Calculated properties

1. Br2ClCsTl2 (space group I4/mmm): r2SCAN+rVV10 shifted to the HSE06 gap refractive index extrapolated to infinite wavelength 1.98, high-frequency dielectric constant ε∞ 3.90, optical constant n at 589 nm 2.06, long-wavelength Δn 0.039, double refraction for 589 nm light 0.060, Abbe number Vd 16
2. CoCrMg30O32 (space group P4/mmm): r2SCAN+U shifted to the HSE06 gap refractive index extrapolated to infinite wavelength 1.76, high-frequency dielectric constant ε∞ 3.10, optical constant n at 589 nm 1.80, long-wavelength Δn 0.062, double refraction for 589 nm light 0.117, direct absorption edge (α = 1 μm⁻¹) 2.89 eV
3. IO6SrTl (space group P-31c): r2SCAN shifted to the HSE06 gap refractive index extrapolated to infinite wavelength 1.88, high-frequency dielectric constant ε∞ 3.52, optical constant n at 589 nm 1.92, long-wavelength Δn 0.090, double refraction for 589 nm light 0.099, Abbe number Vd 29
4. B2Cs3O6Y (space group P-3m1): r2SCAN shifted to the HSE06 gap refractive index extrapolated to infinite wavelength 1.73, high-frequency dielectric constant ε∞ 3.00, optical constant n at 589 nm 1.75, long-wavelength Δn 0.057, double refraction for 589 nm light 0.061, Abbe number Vd 50
5. CrCuS4Zr (space group P2): r2SCAN shifted to the HSE06 gap refractive index extrapolated to infinite wavelength 3.20, high-frequency dielectric constant ε∞ 10.2, optical constant n at 589 nm 4.04, long-wavelength Δn 0.203, double refraction for 589 nm light 0.314, direct absorption edge (α = 1 μm⁻¹) 1.66 eV
6. Ag2O7S2 (space group P-1): r2SCAN shifted to the HSE06 gap refractive index extrapolated to infinite wavelength 1.73, high-frequency dielectric constant ε∞ 3.00, optical constant n at 589 nm 1.75, long-wavelength Δn 0.009, double refraction for 589 nm light 0.010, Abbe number Vd 60
7. Ag3BrCl2 (space group Cc): r2SCAN+rVV10 shifted to the HSE06 gap refractive index extrapolated to infinite wavelength 2.12, high-frequency dielectric constant ε∞ 4.48, optical constant n at 589 nm 2.21, long-wavelength Δn 0.036, double refraction for 589 nm light 0.029, direct absorption edge (α = 1 μm⁻¹) 2.67 eV
8. I2K4O (space group I4/mmm): r2SCAN+rVV10 shifted to the HSE06 gap refractive index extrapolated to infinite wavelength 1.70, high-frequency dielectric constant ε∞ 2.90, optical constant n at 589 nm 1.75, long-wavelength Δn 0.014, double refraction for 589 nm light 0.015, direct absorption edge (α = 1 μm⁻¹) 2.92 eV
9. MnPaS2Se (space group P21/m): r2SCAN shifted to the HSE06 gap refractive index extrapolated to infinite wavelength 3.43, high-frequency dielectric constant ε∞ 11.7, optical constant n at 589 nm 2.96, long-wavelength Δn 0.916, double refraction for 589 nm light 1.054, direct absorption edge (α = 1 μm⁻¹) 1.14 eV
10. Cl6NaPbRb (space group P312): r2SCAN+rVV10 shifted to the HSE06 gap refractive index extrapolated to infinite wavelength 1.73, high-frequency dielectric constant ε∞ 2.98, optical constant n at 589 nm 1.79, long-wavelength Δn 0.009, double refraction for 589 nm light 0.016, Abbe number Vd 13
11. F6NaOsTl (space group P312): r2SCAN shifted to the HSE06 gap refractive index extrapolated to infinite wavelength 1.57, high-frequency dielectric constant ε∞ 2.47, optical constant n at 589 nm 1.62, long-wavelength Δn 0.005, double refraction for 589 nm light 0.021, direct absorption edge (α = 1 μm⁻¹) 2.29 eV
12. Li2PbThCl8 (space group P-1): r2SCAN+rVV10 shifted to the HSE06 gap refractive index extrapolated to infinite wavelength 1.80, high-frequency dielectric constant ε∞ 3.24, optical constant n at 589 nm 1.84, long-wavelength Δn 0.078, double refraction for 589 nm light 0.087, Abbe number Vd 31